DFT results

## MgAgCuIn in F4̄3m, #216
DFT-PBEsol results
calculated band gap: 0.00 eV

## V5RhPt4 in P4/mmm, (110) surface, 7.6 Å film
DFT-HSE06 results
calculated band gap: 0.00 eV

## Pd₅AgZn₄ in P4/mmm, #123
DFT-r2SCAN results
calculated band gap: 0.00 eV

## FeIr₂ in C2/m, #12, (100) face, t_film = 14.0 Å
DFT-HSE06 results
remark: not the ground state
calculated band gap: 0.00 eV

## WCrB₂ in I4₁md, #109
DFT-PBEsol results
calculated band gap: 0.00 eV

## Ba₂In₂Bi₂P in C2/m, #12
HISS results
calculated band gap: 0.00 eV

## A15 Ta₃Au
HSE12 results
calculated band gap: 0.00 eV
measured: band gap = 0 eV (A15, a metal, no gap)

## CaLaAgTe₃ in P2₁/m, #11, (010) face, t_film = 8.7 Å
DFT-PBEsol results
calculated band gap: 1.14 eV

## LaRhGa₄SiGe in P4mm, #99
DFT-HSE06 results
calculated band gap: 0.00 eV

## magnesium silicide in Pnma, #62
DFT (LDA) results
calculated band gap: 0.00 eV
measured: Mg2Si (antifluorite, Fm-3m): band gap = 0.77 eV (0 K)

## Fe₄Ni₅ in Immm, #71, (010) face, t_film = 8.8 Å
DFT-PBEsol results
calculated band gap: 0.00 eV

## Sr₄Cu₂Al₃ in C2/m, #12, (110) face, t_film = 15.5 Å
HSEsol results
calculated band gap: 0.00 eV

## Ta₂Mo₃ in P4/mmm, #123
DFT-HSE06 results
calculated band gap: 0.00 eV

## SrPbCu4O6 in C2/m
DFT (LDA) results
calculated band gap: 0.00 eV

## Pt₃Pd₂Zn₄ in P3̄m1, #164, (0001) face, t_film = 8.0 Å
HISS results
calculated band gap: 0.00 eV

## Ti4AuGaC2 in P-6m2, (11-20) surface, 4.6 Å film
DFT-HSE06 results
calculated band gap: 0.00 eV

## Pb₂Si₅Ge₃O₁₈ in Pm, #6
DFT-HSE06 results
calculated band gap: 4.68 eV

## NiCu₃ in P4/mmm, #123, (110) face, t_film = 3.5 Å
DFT (LDA) results
calculated band gap: 0.00 eV
measured: bulk Cu0.75Ni0.25 (alloy, Fm-3m): band gap = 0 eV (metallic, no gap)

## SrAl2H2, (11-20) film, about 14 Å thick
DFT-HSE06 results
calculated band gap: 0.00 eV

## MgLa₂Cu₂ in P4/mbm, #127, (101) face, t_film = 3.5 Å
DFT-HSE06 results
calculated band gap: 0.00 eV

## SrYAgIn in I4̄m2, #119
DFT-HSE06 results
calculated band gap: 0.00 eV

## CuIn₂AsSe₂ in I4̄m2, #119, (100) face, t_film = 8.4 Å
DFT-PBEsol results
calculated band gap: 0.29 eV

## Nb5Te in Cmmm, (010) surface, 6.9 Å film
DFT-HSE06 results
calculated band gap: 0.00 eV

## Ca5ZnPb3 in P63/mcm, (11-20) surface, 9.4 Å film
DFT-PBEsol results
calculated band gap: 0.00 eV

## PtTeCl2 in P-1, sheet, 2 layers
rVV10 results
calculated band gap: 1.24 eV

## Y6AsSb5 in C2/m
HISS results
calculated band gap: 0.00 eV

## HfAuAg in P4/nmm, #129, (100) face, t_film = 6.9 Å
HISS+SOC results
calculated band gap: 0.00 eV

## Sc2MnFeCGe2 in Cm
DFT (LDA) results
calculated band gap: 0.00 eV

## CaLa2HfO6 in P21/c, (010) surface, 11.9 Å film
HISS+SOC results
calculated band gap: 5.13 eV

## TaPd₃ in Pmmn, #59
r2SCAN+SOC results
calculated band gap: 0.00 eV

## La₃ScZn₄ in P4/mmm, #123, (110) face, t_film = 9.8 Å
DFT-HSE06 results
calculated band gap: 0.00 eV

## Nb2Co, (101) film, about 10 Å thick, with Fe for the outermost Co
SG4 results
calculated band gap: 0.00 eV